Task: estimate the r2SCAN with semicore states result for a Ga atom (bonded to 5 O at 1.85 to 1.99 Å) (the higher in coupling of 2 such) in amorphous Ga-Zn oxide (Ga:Zn = 5:1) (defect-free, quenched sample 6) (remark: such values missed their lab check; a learned potential made the glass).
Answer: ⁷¹Ga quadrupolar coupling constant C_Q 10.0 MHz

Q: What does PBEsol ΔSCF on HSE06 geometries give for a Si atom (bonded to 4 N at 1.72 Å; 2.3 Å from the defect's centre; 1.0 Å into the amorphous Si3N4 from the interface) at interstitial H (charge 0; spin moment 1 μB; 0.3 Å into the Si from the interface) in a stack of Si3N4 layer on the (001) surface of silicon (remark: atoms' shifts narrowly missed their lab check; one small model of the interface; the H stays a proton, with its electrons on the stack's own atoms; the frozen core made Si's shifts 12% too large in test molecules; includes this model's interface dipole)?
A: The Si 2p initial-state shift with respect to the average binding energy in the interior of the silicon without the defect is 0.63 eV and the final-state component of the Si 2p CLS (vs. defect-free Si interior average) is 1.19 eV.

Q: What does r2SCAN give for a Co-for-Pb substitution in antiferroelectric lead zirconate (Wyckoff site 4g, coordinated by 4 O atoms, average bond length 2.50 Å)?
A: The QTAIM charge of the Co atom with the defect in the -3 charge state is 0.11 e.

Q: What does r2SCAN give for an O atom (neighbours In at 2.05 Å (which has 4 O), In at 2.15 Å (5 O), In at 2.27 Å (5 O); 2.35 Å from the defect) at an O vacancy (charge +2; the missing O was bonded to 2 In and 2 Zn; nearest metals Zn at 2.2 Å, In at 2.5 Å, Zn at 2.6 Å, In at 2.6 Å and Zn at 3.3 Å) in amorphous ternary oxide containing indium and zinc in a mole ratio of 1 to 2 (remark: such values missed their lab check; a learned potential made the glass)?
A: The ¹⁷O C_Q is 5.54 MHz and the quadrupolar asymmetry parameter ηQ is 0.13.

Task: estimate the HSE06+D3(BJ)//r2SCAN+rVV10 result for an isolated Ag adatom on clean wurtzite ZnO(10-10) (remark: the same calculation in r2SCAN+rVV10 missed its lab check on metal adatoms).
Answer: E_ads (vs. isolated atom, negative = bound) -1.129 eV

Q: What does r2SCAN on HSE06 geometries give for a complex of a B-for-Si substitution and a Hf-for-Si substitution in α-quartz silica (No. 154) (charge 0, spin 1/2, about C1 symmetry, nucleus: Si with 4 O at 1.60 to 1.62 Å, 3.35 Å from the atom with the most spin) (remark: the isotropic part lacks core polarization)?
A: The ²⁹Si Fermi contact term is 0.89 MHz and the axial component b of the ²⁹Si hyperfine tensor (A∥ = a + 2b) is -0.30 MHz.

Q: What does PBEsol give for the ledge along [010] on the (100)-oriented surface of Pt (platinum) (No. 225) (1 ML high, unreconstructed) (remark: not checked against measurements; fitted to a few narrow terraces)?
A: The inverse-square step repulsion constant A (A/w² contribution to the step energy per length at separation w) is 488 meV Å.

Task: estimate the optB88-vdW//rev-vdW-DF2 result for cyclo[C(CH3)(O)CHCCHCH](ads) + O(ads) → cyclo[C(CH3)(O)CHCCCH](ads) + OH(ads) on Rh(100) (remark: the same calculation in rev-vdW-DF2 missed its lab check).
Answer: activation energy Ea (reference: reactants adsorbed separately) 1.21 eV

Task: estimate the PBEsol on rescaled r2SCAN geometries result for a freestanding 0.42-nm-thick (110)-oriented thin film of OsAl (No. 221) (number of atomic layers N = 2) (remark: this method missed its lab check on elements' work functions).
Answer: work function Φ 4.74 eV

Q: What does HSE06 on r2SCAN+rVV10 geometries give for polar orthorhombic (Pca21) Hf0.5Zr0.5O2 with Y on 3.12% of the cation sites and H on 1.56% of the anion sites (stress-free, one quasi-random Zr16Hf15YO63H cell, uniform polarization reversal with the polar and spacer layers swapping roles) (remark: another path to the same state is lower)?
A: The calculated Eg (at the transition state) is 6.03 eV.

Task: estimate the r2SCAN result for a complex of a S-for-P substitution and a H interstitial in zinc-blende indium phosphide (global-minimum configuration found for each charge state) (remark: the pair may not be bound).
Answer: lowest eigenvalue of the elastic dipole tensor in charge state +2, with the Fermi level at the VBM (positive for lattice expansion) 6.7 eV, middle of the three eigenvalues of the elastic dipole P, charge state q = +2, Fermi level pinned at the VBM, P > 0 for expansion 7.0 eV and largest principal elastic dipole component, q = +2, Fermi level referenced to and set at the VBM (positive sign for lattice dilation) 9.7 eV

Q: What does LAK on r2SCAN geometries give for a Zn atom (bonded to 3 O; to 4 O without the defect; 1.84 Å from the defect) at an O vacancy (charge 0; the missing O was bonded to 4 Zn; nearest metals Zn at 1.6 Å, Zn at 1.7 Å, Zn at 1.8 Å, Zn at 2.5 Å and In at 3.0 Å) in amorphous ternary oxide containing indium and zinc in a mole ratio of 1 to 5 (remark: such values missed their lab check; a learned potential made the glass; it may ionize in a larger cell; the sign means little, as η is near 1)?
A: The QCC C_Q for Zn-67 is -18.8 MHz.